Calculations on a C vacancy near the interface of SiO2 on 4H-SiC(11-20) (site coordinated to 4 Si in the 4H-SiC layer, at a distance of 5.3 Å from interface 2) with HSE06 (remark: one site in one model) yield a total spin magnetization in charge state -2 of 0.00 Bohr magnetons and a smallest Si-Si interatomic distance across the vacant site (charge state -2) of 2.45 Å. With HSE06, we obtain for a near-interface N vacancy in SiO2/Si3N4 (a-Si3N4 side, 1.8 Å from interface 1, site with 3 Si nearest neighbors) (remark: one site in one model; the defect moves or rebonds away from this site) a total spin magnetization in charge state +1 of 0.00 Bohr magnetons and a smallest Si-Si interatomic distance across the vacant site (charge state +1) of 3.01 Å. With HSE06, we obtain for a Si vacancy near the interface of SiO2 on Si(001) under 1.5% biaxial compression (7.7 Å into the Si from interface 1, at a site bonded to 4 Si) (remark: one site in one model) a total spin magnetization in charge state 0 of 0.00 Bohr magnetons and a smallest Si-Si interatomic distance across the vacant site (charge state 0) of 2.68 Å. Calculations on near-interfacial V_O in an amorphous Al2O3/SiO2 bilayer, both layers amorphous (a-Al2O3 side, 2.1 Å from interface 1, site with 3 Al nearest neighbors) with HSE06 (remark: one site in one model) yield a total spin magnetization in charge state 0 of 0.00 Bohr magnetons and a smallest Al-Al interatomic distance across the vacant site (charge state 0) of 2.73 Å. With HSE06, we obtain for the H interstitial near the interface between HfO2/SiO2 and Si0.75Ge0.25(001) strained to Si (1.6 Å into the amorphous SiO2 from interface 4, the lower (001) face of Si0.75Ge0.25 against SiO2, bonded to 1 O at charge +1, bonded to 1 Si at charge -1) (remark: one site in one model) a total spin magnetization in charge state -1 of 0.00 Bohr magnetons, a shortest bond length of the H atom, to Si, charge state -1 of 1.497 Å and a net atomic charge on the H atom from IAO population analysis, charge state -1 of -0.17 e. With HSE06-D3(BJ) on r2SCAN+rVV10 geometries, we obtain for one H2 molecule on free-standing monolayer h-BN with a single N vacancy (the relaxed defect's two sides differ, and one is called the upper, dissociated and chemisorbed) (remark: one such state, which may not be the lowest) a total magnetic moment of 1 Bohr magnetons and a theoretical electronic bandgap at the Gamma point (periodic sheet, 71 atoms) of 2.62 eV. Calculations on an O vacancy with added Cl near the interface of orthorhombic Hf0.5Zr0.5O2(100) on amorphous SiO2 (at a depth of 0.7 Å in orthorhombic Hf0.5Zr0.5O2, measured from interface 1) with HSE06 (remark: one site in one model) yield a total spin magnetization in charge state 0 of 1 Bohr magnetons, a shortest bond length of the Cl atom, to Zr, charge state 0 of 2.417 Å, a net atomic charge on the Cl atom from IAO population analysis, charge state 0 of -0.16 e and a highest Hirshfeld atomic spin density, on Zr, q = 0 of 0.47 Bohr magnetons. With HSE06, we obtain for H interstitial near the amorphous HfO2/amorphous In2O3 interface (0.5 Å from interface 2 in a-HfO2, bonded to 1 O for q = +1 and to 2 In for q = -1) (remark: one site in one model) a total spin magnetization in charge state 0 of 1 Bohr magnetons, a shortest bond length of the H atom, to Hf, charge state 0 of 2.156 Å, a net atomic charge on the H atom from IAO population analysis, charge state 0 of 0.00 e and a highest Hirshfeld atomic spin density, on H, q = 0 of 0.35 Bohr magnetons. With HSE06+D3(BJ), we obtain for an O(Hf)2 dangling-bond defect near the a-HfO2/ML-MoS2 interface (d_int = 1.2 Å (in a-HfO2, from interface #1)) (remark: one site in one model) a total spin magnetization in charge state -1 of 0.00 Bohr magnetons, a shortest bond length of the O atom, to Hf, charge state -1 of 1.972 Å and a net atomic charge on the O atom from IAO population analysis, charge state -1 of -0.78 e. Calculations on Sb_Sn point defect in unsupported puckered 2D SnSe with HSE06 (remark: such sites, shapes and spins missed their lab check) yield a net spin polarization N_↑ − N_↓ in the +1 charge state of 0.0 Bohr magnetons, a separation between the Sb atom and its closest neighbour, Se, for q = +1 of 2.56 Å, a Bader net charge on antimony in charge state +1 of 1.01 e, a net spin polarization N_↑ − N_↓ in the 0 charge state of 1 Bohr magnetons, a separation between the Sb atom and its closest neighbour, Se, for q = 0 of 2.56 Å and a Bader net charge on antimony in charge state 0 of 0.73 e. With HSE06, we obtain for interstitial H near the strained-Si0.75Ge0.25/Si(001) interface (pseudomorphic) (1.3 Å into the Si0.75Ge0.25 from interface 1, 2 Si neighbours at charge +1, 1 Si at charge -1) (remark: one site in one model) a total spin magnetization in charge state 0 of 1 Bohr magnetons, a shortest bond length of the H atom, to Si, charge state 0 of 1.579 Å, a net atomic charge on the H atom from IAO population analysis, charge state 0 of -0.10 e and a highest Hirshfeld atomic spin density, on Ge, q = 0 of 0.18 Bohr magnetons. Calculations on atomic phosphorus (one atom) on a pristine freestanding monolayer h-BN nanosheet (as landed) with r2SCAN+rVV10 yield a total magnetic moment of 3 Bohr magnetons. With HSE06, we obtain for N adsorbed on free-standing monolayer 1T-SnS2 (remark: the same atoms are lower as another defect; the spin is unsure; such sites, shapes and spins missed their lab check) a net spin polarization N_↑ − N_↓ in the +1 charge state of 0.0 Bohr magnetons. With HSE06, we obtain for near-interfacial V_O in an amorphous HfO2/InGaZn4O7 bilayer, both layers amorphous (distance to interface 2 = 2.9 Å, in a-InGaZn4O7, nearest neighbors 1 × Ga, 3 × Zn) (remark: one site in one model) a total spin magnetization in charge state +1 of 1 Bohr magnetons, a smallest Zn-Zn interatomic distance across the vacant site (charge state +1) of 2.94 Å and a highest Hirshfeld atomic spin density, on Zn, q = +1 of 0.29 Bohr magnetons. With HSE06, we obtain for rhenium substituting for molybdenum next to one hydrogen adatom in free-standing monolayer 2H-MoTe2 (remark: the same atoms are lower as another defect; the spin is unsure; such sites, shapes and spins missed their lab check) a net spin polarization N_↑ − N_↓ in the 0 charge state of 2 Bohr magnetons. With HSE06, we obtain for O vacancy with added Cl near the amorphous HfO2/amorphous InGa3Zn2O8 interface (d_int = 0.7 Å (in a-InGa3Zn2O8, from interface #1)) (remark: one site in one model) a total spin magnetization in charge state +1 of 0.00 Bohr magnetons, a shortest bond length of the Cl atom, to Zn, charge state +1 of 2.266 Å and a net atomic charge on the Cl atom from IAO population analysis, charge state +1 of -0.40 e. With HSE06, we obtain for Cl_ad on free-standing monolayer PdS2 (pentagonal) (remark: such sites, shapes and spins missed their lab check) a net spin polarization N_↑ − N_↓ in the +1 charge state of 0.0 Bohr magnetons, a separation between the Cl atom and its closest neighbour, S, for q = +1 of 2.04 Å, a h_Cl above the outer atomic plane (q = +1) of 1.85 Å, a Bader net charge on chlorine in charge state +1 of -0.18 e, a net spin polarization N_↑ − N_↓ in the 0 charge state of 1 Bohr magnetons and a separation between the Cl atom and its closest neighbour, Pd, for q = 0 of 2.44 Å. Calculations on one H2 molecule on free-standing graphene with a single C vacancy (dissociated and chemisorbed) with HSE06-D3(BJ) on r2SCAN+rVV10 geometries (remark: one such state, which may not be the lowest) yield a total magnetic moment of 2 Bohr magnetons. With HSE06, we obtain for H interstitial near the amorphous SiO2/amorphous InGaZnO4 interface (d = 0.6 Å from interface 2 into a-SiO2, bonding: 1 O (q = +1), 1 In + 1 Zn (q = -1)) (remark: one site in one model) a total spin magnetization in charge state +1 of 0.00 Bohr magnetons, a shortest bond length of the H atom, to O, charge state +1 of 0.971 Å and a net atomic charge on the H atom from IAO population analysis, charge state +1 of 0.42 e. With HSE06, we obtain for O vacancy with added H near the amorphous Al2O3/amorphous InGa3Zn2O8 interface (d_int = 4.9 Å (in a-InGa3Zn2O8, from interface #1)) (remark: one site in one model; the passivant doesn't stay bonded at the defect; its depth differs with its charge) a total spin magnetization in charge state +3 of 0.00 Bohr magnetons, a shortest bond length of the H atom, to O, charge state +3 of 1.007 Å and a net atomic charge on the H atom from IAO population analysis, charge state +3 of 0.35 e. Calculations on a single Ar atom interacting with a free-standing graphene sheet with one C vacancy (saddle-point configuration for penetration) with HSE06-D3(BJ) on r2SCAN+rVV10 geometries yield a total magnetic moment of 2 Bohr magnetons. With HSE06, we obtain for near-interfacial nitrogen vacancy in the Al2O3/GaN(0001) system (4.1 Å into the GaN from interface 1 (Ga-face (0001) GaN against Al2O3), site bonded to 4 Ga) (remark: one site in one model) a total spin magnetization in charge state +2 of 1 Bohr magnetons, a smallest Ga-Ga interatomic distance across the vacant site (charge state +2) of 3.53 Å and a highest Hirshfeld atomic spin density, on Ga, q = +2 of 0.16 Bohr magnetons. With HSE06, we obtain for Nb on S's site in free-standing monolayer 2H-MoS2 (remark: such sites, shapes and spins missed their lab check) a net spin polarization N_↑ − N_↓ in the -1 charge state of 2 Bohr magnetons, a separation between the Nb atom and its closest neighbour, Mo, for q = -1 of 2.59 Å and a Bader net charge on niobium in charge state -1 of 0.90 e. Calculations on an O vacancy near the interface of Al2O3 on Al0.25Ga0.75N(0001) (1.7 Å into the amorphous Al2O3 from interface 2, the N face, (000-1), of Al0.25Ga0.75N against Al2O3, at a site bonded to 3 Al) with HSE06 (remark: one site in one model) yield a total spin magnetization in charge state +2 of 0.00 Bohr magnetons and a smallest Al-Al interatomic distance across the vacant site (charge state +2) of 3.26 Å. With HSE06, we obtain for an O vacancy near the interface of HfO2/SiO2 on Si(001) (0.1 Å into the amorphous SiO2 from interface 1, the upper (001) face of Si against SiO2, at a site bonded to 2 Si) (remark: one site in one model) a total spin magnetization in charge state -1 of 1 Bohr magnetons, a smallest Si-Si interatomic distance across the vacant site (charge state -1) of 4.10 Å and a highest Hirshfeld atomic spin density, on Si, q = -1 of 0.45 Bohr magnetons. With HSE06, we obtain for a Ga dangling bond (backed by two As and one O) with added H near the interface of Al2O3 on Ga-terminated GaAs(001) (0.5 Å from interface 2 on the GaAs side, bottom cation-terminated GaAs(001) surface in contact with Al2O3) (remark: one site in one model) a total spin magnetization in charge state 0 of 0.00 Bohr magnetons. With HSE06, we obtain for interstitial O inside the layer in free-standing monolayer 2H-MoSe2 (remark: such sites, shapes and spins missed their lab check) a net spin polarization N_↑ − N_↓ in the +1 charge state of 1 Bohr magnetons, a separation between the O atom and its closest neighbour, Mo, for q = +1 of 2.01 Å, a Bader net charge on oxygen in charge state +1 of -1.03 e, a net spin polarization N_↑ − N_↓ in the 0 charge state of 0.0 Bohr magnetons, a separation between the O atom and its closest neighbour, Mo, for q = 0 of 1.97 Å and a Bader net charge on oxygen in charge state 0 of -1.16 e. With HSE06+D3(BJ), we obtain for an O vacancy near the interface of amorphous HfO2 on monolayer WS2 (a-HfO2 side, 5.2 Å from interface 1, site with 4 Hf nearest neighbors) (remark: one site in one model) a total spin magnetization in charge state 0 of 0.00 Bohr magnetons and a smallest Hf-Hf interatomic distance across the vacant site (charge state 0) of 3.21 Å. Calculations on a near-interface Si dangling bond (Ge, O and Si back bonds) with extra F in HfO2/SiO2/Si0.5Ge0.5(001) (Si0.5Ge0.5 strained to Si) (0.6 Å deep in Si0.5Ge0.5, from interface 1 at its top (001) face bordering SiO2) with HSE06 (remark: one site in one model) yield a total spin magnetization in charge state 0 of 0.00 Bohr magnetons, a shortest bond length of the F atom, to Si, charge state 0 of 1.601 Å and a net atomic charge on the F atom from IAO population analysis, charge state 0 of -0.54 e. Calculations on O interstitial near the amorphous HfO2/amorphous In3GaZn2O8 interface (1.8 Å into the amorphous In3GaZn2O8 from interface 1, bonded to 1 Hf + 1 O at charge +2, bonded to 1 Hf + 2 Zn at charge -2) with HSE06 (remark: one site in one model; its depth differs with its charge) yield a total spin magnetization in charge state -2 of 0.00 Bohr magnetons, a shortest bond length of the O atom, to Hf, charge state -2 of 1.927 Å and a net atomic charge on the O atom from IAO population analysis, charge state -2 of -1.06 e. With HSE06, we obtain for O vacancy with added H near the amorphous Al2O3/amorphous InGaZnO4 interface (d_int = 0.7 Å (in a-InGaZnO4, from interface #2)) (remark: one site in one model; the passivant doesn't stay bonded at the defect) a total spin magnetization in charge state +3 of 0.00 Bohr magnetons, a shortest bond length of the H atom, to O, charge state +3 of 0.965 Å and a net atomic charge on the H atom from IAO population analysis, charge state +3 of 0.38 e. With HSE06, we obtain for an O vacancy near the interface of HfO2 on Si(001) (3.8 Å into the amorphous HfO2 from interface 1, the upper (001) face of Si against HfO2, at a site bonded to 4 Hf) (remark: one site in one model) a total spin magnetization in charge state +1 of 1 Bohr magnetons, a smallest Hf-Hf interatomic distance across the vacant site (charge state +1) of 3.44 Å and a highest Hirshfeld atomic spin density, on Hf, q = +1 of 0.22 Bohr magnetons.